* Zr6ZnSn intermetallic (Pm-3, no. 200): r²SCAN with the coupling to phonons r2SCAN Sommerfeld coefficient 31.91 mJ/(mol K²)
* Sr2Bi2S5 (strontium bismuth sulfide) (P-3m1, no. 164): a photodiode's simulation (drift-diffusion, with HSE06's gap and AMSET on r²SCAN's bands) photodiode 3 dB bandwidth 0.71 GHz, product of 3 dB bandwidth and QE 0.71 GHz, saturation current density J_sat 110.8 A/cm², QE (λ = 355 nm) 100 %
* Ba2CuScO4 (barium copper scandium oxide) (P4/mmm, no. 123): r²SCAN0 total (electronic + ionic) dielectric constant 16.0
* NaBa3RuO6 (sodium barium ruthenium oxide) (R-3c, no. 167): r2SCAN meta-GGA magnetic moment per atom 0.00 μB/atom
* BaOTeZn (P63mc, no. 186): HSE06 hybrid DFT computed E_gap 2.97 eV
* Mg6O8Si (Fm-3m, no. 225): DFT (PBEsol) E_f -2.79 eV/atom
* Zr3N2 (zirconium nitride) (R-3c, no. 167), (10-14)-oriented surface: r2SCAN meta-GGA surface energy σ 2.25 J/m2
* ZnMnAl4S8 (zinc manganese aluminum sulfide) (P-4, no. 81): Boltzmann equation in r²SCAN+rVV10 (remark: without scattering by spins) ratio of largest to smallest principal lattice thermal conductivity at room temperature from the phonon Boltzmann equation at the r²SCAN level 1.09, minimum principal component of κph(300 K) from the BTE at the r²SCAN level 10.17 W/(m K), average lattice thermal conductivity at room temperature (r2SCAN+rVV10) 10.49 W/(m K)
* YNi4In6 intermetallic (I-42m, no. 121): r2SCAN meta-GGA computed E_gap 0.00 eV
* La2ZnFeO6 (lanthanum zinc iron oxide) (R-3, no. 148): r2SCAN meta-GGA (remark: the magnetic order is undecided) magnetic moment per atom 0.00 μB/atom
* Ga2AlTe3 (gallium aluminum telluride) (C2/m, no. 12): r²SCAN+D4 (remark: without LO-TO splitting) top zone-centre optical mode 380 cm^-1
* Ag2BeSnTe4 (silver beryllium tin telluride) (I-42m, no. 121): r²SCAN+rVV10 volumetric mass density 5.95 g/cm3, energy relative to competing phases 59 meV/atom, cohesive energy of the solid 3.14 eV/atom